Calculated properties

## PdAl<sub>2</sub> intermetallic (Fm-3m), Sb<sub>Pd</sub>, 1/16 substitution
MACE-MPA-0 (machine-learned potential) results
energy of substitution: 2.0 eV

## Ti5W3C4 (R3m), Hf substituting for W (site 3 of 3), 1 in 12
DFT-r2SCAN results
energy of substitution: -0.9 eV

## indium gallium aluminum antimonide In<sub>2</sub>Ga<sub>2</sub>Al<sub>3</sub>Sb<sub>7</sub> (Imm2), Zn<sub>Al</sub> (site 1 of 2), 1/6 substitution
DFT-PBEsol results
energy of substitution: 0.4 eV

## SiGe (Cm), Al substituting for Si (next to 3 Ge and 1 Si), 1 in 18
SevenNet-0 (machine-learned potential) results
energy of substitution: 0.1 eV

## Ca3Mg7Ag4 (C2/m), Al substituting for Mg (site 2 of 4), 1 in 21
DFT-r2SCAN results
energy of substitution: -0.1 eV

## face-centered cubic Rh, Mg<sub>Rh</sub>, 1/27 substitution
BEEF-vdW results
energy of substitution: -0.7 eV

## TiPd (P4/mmm), In substituting for Pd, 1 in 16
TM results
remark: doubtful: it includes the strain energy of another functional's geometry
energy of substitution: 0.7 eV

## tetragonal Pt<sub>3</sub>Al (P4/mbm), Ag<sub>Pt</sub> (site 2 of 3), 1/24 substitution
DFT-PBEsol results
energy of substitution: 0.6 eV

## magnesium copper gallium selenide Mg<sub>2</sub>CuGaSe<sub>4</sub> (I-42m), Cl<sub>Se</sub>, 1/20 substitution
DFT-PBEsol results
energy of substitution: 0.4 eV

## Ga6AsSb5 (C2), Zn substituting for Ga (next to 4 Sb), 1 in 24
DFT-HSE06 results
remark: doubtful
energy of substitution: 0.5 eV

## In<sub>6</sub>PAs<sub>2</sub>Sb<sub>3</sub> (P3m1), Te<sub>As</sub> (site 2 of 2), 1/6 substitution
vdW-DF-cx results
remark: doubtful: it includes the strain energy of another functional's geometry
energy of substitution: 0.1 eV

## Sn<sub>3</sub>Ge<sub>5</sub>Si<sub>4</sub> (Cm), Al<sub>Ge</sub> (site 5 of 5), 1/15 substitution
vdW-DF2 results
remark: doubtful: it includes the strain energy of another functional's geometry
energy of substitution: -0.4 eV

## PdTe5 (P2/m), In substituting for Pd, 1 in 4
DFT-PBEsol results
energy of substitution: 0.7 eV

## AlB2-type CrB2 (P6/mmm), Ga substituting for Cr, 1 in 8
DFT-HSE06 results
remark: doubtful: it includes the strain energy of another functional's geometry
energy of substitution: 2.9 eV

## WPO5 (C2/c), Se substituting for O (site 3 of 3), 1 in 20
DFT-PBEsol results
energy of substitution: 3.9 eV

## Mg<sub>2</sub>Ag<sub>5</sub>Cu intermetallic (Pbam), Au<sub>Mg</sub>, 1/8 substitution
r2SCAN+SOC results
remark: doubtful: it includes the strain energy of another functional's geometry
energy of substitution: 0.2 eV

## pseudowollastonite-type SrSiO<sub>3</sub>, Ba<sub>Sr</sub> (site 1 of 2), 1/6 substitution
DFT-PBEsol results
energy of substitution: 0.2 eV

## Nb<sub>3</sub>Ni intermetallic (Pm-3n), Cu<sub>Ni</sub>, 1/8 substitution
r2SCAN+rVV10 results
energy of substitution: 0.5 eV

## In<sub>4</sub>Ga<sub>4</sub>P<sub>3</sub>As<sub>5</sub> (Pm), Si<sub>As</sub> (site 3 of 5), 1/10 substitution
SCAN+rVV10 results
remark: doubtful: it includes the strain energy of another functional's geometry
energy of substitution: 1.5 eV

## Ni3Au3Te8 (R-3m), Cu substituting for Au (6-fold site), 1 in 6
SOGGA results
energy of substitution: 0.0 eV

## lead titanium tin oxide Pb<sub>2</sub>TiSnO<sub>6</sub> (R3), Bi<sub>Pb</sub> (site 2 of 2), 1/8 substitution
DFT-r2SCAN results
energy of substitution: 1.8 eV

## Mg<sub>5</sub>Al<sub>9</sub> intermetallic (R-3m), Zn<sub>Al</sub> (site 1 of 3), 1/36 substitution
DFT-r2SCAN results
energy of substitution: -0.2 eV

## SrSeO<sub>3</sub> (Pnma), Zr<sub>Se</sub>, 1/8 substitution
DFT-r2SCAN results
energy of substitution: -5.4 eV

## tetragonal ZrO<sub>2</sub>, Zn<sub>Zr</sub>, 1/8 substitution
SevenNet-l3i5 (machine-learned potential) results
remark: doubtful
energy of substitution: 9.7 eV